Computed values

- SrSb2F10 [Cc]: r²SCAN+rVV10 heat of formation -2.95 eV atom⁻¹
- cubic Bi12O20Sn [I23], (110) face, top layer a half layer of Bi, then 3 O: r2SCAN meta-GGA offset of occupied surface levels above the VB edge 0.19 eV, isotropic part of the surface stress tensor (positive for tension) -0.1 N/m
- 12R-AlCs2F6Na, (01-12) face, top layer Cs, then F, from the bulk band edges: r2SCAN meta-GGA ionisation energy 6.85 eV
- rhombohedral lithium hexafluoroarsenate (LiAsF6) [R-3], F_i, in the growth that favours it most: r²SCAN with HSE06 band edges E_f(q = +1, EF = E_VBM) 0.92 eV, E_f(q = 0, EF = E_VBM) 2.48 eV, E_f(q = -1, EF = E_VBM) 7.31 eV